According to MACE-MPA-0 (machine-learned potential), Al2C3Cr6Ga in C2/m has a volume of 11.0 Å³/atom.
According to PBEsol+D3(BJ), GaAl2P2As in I-4m2 (+3% biaxial strain in the (001) plane) has an energy relative to the unstrained cell of 13.51 meV/atom and a mean in-plane stress, positive in tension of 3.384 GPa.
At the PBEsol+D3 level, Al3As2P in Cmc21 (remark: doubtful) shows a mean electron mass of 0.30 m_e.
At the PBEsol level, AsNNbTa in Pmm2 shows a lowest optical phonon at the zone centre (negative if imaginary) of 59.55 cm⁻¹.
According to optB86b-vdW, PdSb2Ti6 in P-62m has a density of states within about 0.2 eV of the Fermi level of 0.844 states/eV per atom.
According to HSE06, Tl3SbS3 in Cm has an energy of formation of -0.02 eV/atom.
At the MACE-MPA-0 (machine-learned potential) level, NbPd3Zn2 in P4/mmm (remark: without LO-TO splitting) shows a top optical phonon of 189 cm-1.
At the SevenNet-l3i5 (machine-learned potential) level, Sc3CoAl3Ge2 in P-62m (+1% biaxial strain in the (10-10) plane) (remark: without LO-TO splitting) shows a top optical phonon of 378 cm-1.
At the PBEsol level, B8CrFe in P2/m shows an energy of formation of -0.29 eV/atom.
According to r²SCAN, Ge4Pb3 in R-3m (remark: without LO-TO splitting) has a top optical phonon of 240 cm-1.
At the r²SCAN level, CaGeHfO5 in C2/c shows a shortest distance from Ca to its first shell of neighbours of 2.237 Å and a longest distance from Ca to its first shell of neighbours of 2.777 Å.
At the PBEsol level, Pt2ScZn in I4/mmm (uniaxially strained by -2.25% along [100], zero transverse strain) (remark: without LO-TO splitting) shows a top optical phonon of 283 cm-1.
At the PBEsol level, ordered Sn0.125Ge0.625Si0.25 in Cmm2 (+1.5% equibiaxial strain in (001)) shows a volume of 23.8 Å³/atom.
According to SevenNet-l3i5 (machine-learned potential), Ca3GaN in Pm-3m has a bulk modulus of 54 GPa.
At the GW (G0W0@PBE) level, FeH6Mg2 in Fm-3m (P = 20 GPa) shows a calculated smallest direct gap of 3.175 eV.
At the r²SCAN+rVV10 level, PPb in R3m shows a density of states within about 0.2 eV of the Fermi level of 0.202 states/eV per atom and a mean Fermi velocity of 5.782 10⁵ m/s.